Simulation summary

Compound; System; Functional; Remark; Result
cleavage of the Ge–O bond by H2O2 (O–O bond retained) in water for the Ge(OGeH3)(OH)2-OGeH3 cluster model of GeO2; extra explicit waters: 3, etchant: 1 M, mechanism: associative; PBE0-D3(BJ)/SMD//B3LYP-D4; this method missed its lab check; relative free energy of the product complex (PC) at 25 °C, with the sum of the isolated reactants set to zero 28.9 kJ mol⁻¹
clean anatase TiO2(101) surface; ordered monolayer of the carboxylic acid C12H22O2 (R-COOH → RCOO* + H*, R = undec-10-enyl, H* on a surface anion), 2.58 molecules/nm², 1 per cell; rev-vdW-DF2; -; "gauche defect count of the molecular tails 0 per cell; ⟨N_bonds⟩ (molecule–surface) 2 per molecule; mean bonding distance between oxygen in the molecule and titanium in the surface 2.07 angstrom"